DFT results

| Compound | Space group | System | Theory | Remark | Mean electron effective mass [electron masses] |
|---|---|---|---|---|---|
| Cd2HgSSe2 | Cmc21 | - | MS1 | - | 0.06 |
| Sn2PtS4Se2 | Cm | - | MS-PBEl | - | 0.84 |
| Te2As2S | R-3m | freestanding sheet, thickness of 2 layers | r²SCAN+D3(BJ) | - | 0.09 |
| BaSrSnO4 | Cmc21 | - | MGGAC | - | 0.42 |
| WMoSe2Te2 | Cm | freestanding sheet, thickness of 3 layers | rVV10 | - | 0.53 |
| CdSbO2F | P2_1/m | - | DFT-LDA | doubtful | 0.81 |
| Ca4Zn2Cd2AsP3 | Pm | - | r2SCAN meta-GGA | - | 0.36 |
| NaAlP2Se6 | C2 | - | r²SCAN+rVV10 | - | 0.33 |